{"formula": "TmHfN2", "sg": "R-3m", "case": "(10-14) surface", "xc": "DFT (r2SCAN)", "work function Φ [eV]": 1.66}
{"formula": "Li3Ag15IBr17", "sg": "No. 157", "xc": "hybrid DFT (HSE06)", "calculated bandgap [eV]": 1.78}
{"formula": "Na2SrTeI2", "sg": "No. 129", "xc": "r2SCAN+rVV10", "cell volume per atom [Å^3/atom]": 34.7}
{"formula": "La2MgGeO6(02-21) slab", "sg": "No. 148", "xc": "DFT (r2SCAN)", "surface energy [J/m2]": 1.45}
{"formula": "NiAg2Zn5", "sg": "Amm2", "xc": "DFT (LDA)", "K0 [GPa]": 138}
{"formula": "AgPb3F8", "sg": "P4/mbm", "xc": "HSE06+D3", "formation energy [eV/atom]": -2.07}
{"formula": "Fe2PN3", "sg": "Cmc21", "case": "(310) surface", "xc": "DFT (r2SCAN)", "surface energy [J/m2]": 1.37}
{"formula": "Th2SiTe2", "sg": "No. 166", "xc": "HSE06+D3", "cell volume per atom [Å^3/atom]": 32.1}
{"formula": "Ca3MgTe4", "sg": "No. 65", "xc": "DFT (r2SCAN)", "K0 [GPa]": 42}
{"formula": "TiO(SO4)", "sg": "No. 15", "xc": "hybrid DFT (HSE06)", "calculated Eg^dir [eV]": 4.32}
{"formula": "Ba5Hg3O", "sg": "I4/mcm", "case": "(100) surface", "xc": "DFT (r2SCAN)", "remark": "on (100), next to Ba", "final-state energy for NH3 dissociation onto adjacent sites (r2SCAN) [eV]": -1.27}
{"formula": "ScAuPb", "sg": "F-43m", "case": "(210) surface", "xc": "DFT (r2SCAN)", "remark": "may be polar", "surface energy [J/m2]": 1.20}